compound	space group	theory	mean atomic volume [A^3/atom]
orthorhombic KLiSr2F6	Cmc21	r2SCAN meta-GGA	17